With r²SCAN+rVV10, we obtain for a freestanding (111)-oriented Hf0.5Zr0.5O2 thin film 5 cation layers thick, cut from the ferroelectric orthorhombic Pca2_1 phase (P_s along c, interleaved Hf and Zr atomic layers, double-sided HCl adsorption, 1 per side per 45 Å² cell) (remark: the same calculation in HSE06 missed its lab check; sensitive to the arrangement of H; the k-mesh can miss a band edge) a bulk-referenced ionization potential of the positively polarized surface of 7.43 eV and a depth of the bulk valence band maximum below the vacuum level of the negative polar face of 9.03 eV.

With r²SCAN+rVV10, we obtain for a freestanding (10-10)-oriented film of wurtzite ZnO (P63mc, 6 cation layers thick) (2×1 cell, with 1 × (3 O replaced by 2 N) on each face per 34 Å² cell) (remark: the same calculation in HSE06 missed its lab check; the k-mesh can miss a band edge) an ionisation energy I from bulk E_v (mean of top and bottom faces) of 5.67 eV.

Calculations on brookite TiO2(100) (Pbca, free-standing slab, 6 cation layers) (Miller indices based on a 9.2 × 5.4 × 5.1 Å unit cell, relaxed in-plane lattice constants, areas taken before relaxation, unpassivated) with r²SCAN+rVV10 (remark: the same calculation in HSE06 missed its lab check; the k-mesh can miss a band edge) yield an ionisation energy I from bulk E_v (mean of top and bottom faces) of 8.09 eV.

Calculations on an unsupported (110) nanosheet comprising 6 cationic layers of t-ZrO2 (P42/nmc) (Miller indices referred to a 3.6 × 3.6 × 5.2 Å cell, 2 HF adsorbed per 26 Å² surface cell on each side) with r²SCAN+rVV10 (remark: the same calculation in HSE06 missed its lab check; sensitive to the arrangement of H; the k-mesh can miss a band edge) yield an ionisation energy I from bulk E_v (mean of top and bottom faces) of 7.58 eV.

With one-shot HSE06 on r²SCAN+rVV10 orbitals and geometries, we obtain for a free-standing (101) film of 12 cation layers cut from monoclinic (P21/c) HfO2 (bare) (remark: not checked against measurements; the k-mesh can miss a band edge) an ionization energy averaged over both surfaces of 7.04 eV, a χ (mean of both faces) of 1.51 eV and a theoretical band-gap energy (counting any surface states) of 5.52 eV.

With r²SCAN+rVV10, we obtain for c-CeO2(110) (fluorite, Fm-3m, free-standing slab, 12 cation layers) (clean surface) (remark: the same calculation in HSE06 missed its lab check; the k-mesh can miss a band edge) an ionisation energy I from bulk E_v (mean of top and bottom faces) of 5.50 eV.

Calculations on a freestanding Al2O3 thin film with (100) surfaces and 6 cation layers derived from the bulk θ structure (C2/m) (Miller indices referred to a 11.8 × 2.9 × 5.6 Å cell, 2×1 surface cell, 3 HF adsorbed per 33 Å² cell on each surface) with r²SCAN+rVV10 (remark: the same calculation in HSE06 missed its lab check; some molecules are loosely bound and turn easily; sensitive to the arrangement of H; the k-mesh can miss a band edge) yield an ionisation energy I from bulk E_v (mean of top and bottom faces) of 8.05 eV.

Calculations on a freestanding (0001)-oriented film of wurtzite GaN (P63mc, 2 cation layers thick) (2×2 periodicity, ion pairs adsorbed at 3 per 35 Å², OH⁻ on the positive side and H⁺ on the negative side) with HSE06 on r²SCAN+rVV10 geometries (remark: this method missed its lab check; sensitive to the arrangement of H; the k-mesh can miss a band edge) yield a bulk-referenced ionization potential of the positively polarized surface of 7.38 eV and a depth of the bulk valence band maximum below the vacuum level of the negative polar face of 4.96 eV.

With r²SCAN+rVV10, we obtain for the 7-cation-layer α-Ga2O3(11-20) slab (corundum, R-3c) in vacuum (Miller indices referred to a 5.0 × 5.0 × 13.4 Å cell, clean surface) (remark: the same calculation in HSE06 missed its lab check; the k-mesh can miss a band edge) an ionisation energy I from bulk E_v (mean of top and bottom faces) of 8.34 eV.

With HSE06 on r²SCAN+rVV10 geometries, we obtain for a freestanding (0001)-oriented film of wurtzite AlN (P63mc, 2 cation layers thick) (2×2 cell, with 3 × (OH⁻ added on the positive face and H⁺ added on the negative face) per 33 Å² cell, faces named by its polarization as cut) (remark: not checked against measurements; the film left that phase as it relaxed, and what it became depends on the search; the phase may yet survive in DFT; sensitive to the arrangement of H; the k-mesh can miss a band edge) an ionisation potential at the positive polar surface of 5.41 eV, an ionization energy of the negative polar surface of 4.81 eV, an EA (positive polar face) of 1.58 eV, an electron affinity χ of the negatively poled surface of 0.98 eV and a theoretical band-gap energy (counting any surface states) of 3.82 eV.

With r²SCAN+rVV10, we obtain for an unsupported 2-cation-layer slab model of the rutile (P42/mnm) GeO2 (110) surface (clean surface) (remark: the same calculation in HSE06 missed its lab check; the k-mesh can miss a band edge) an ionisation energy I from bulk E_v (mean of top and bottom faces) of 8.27 eV.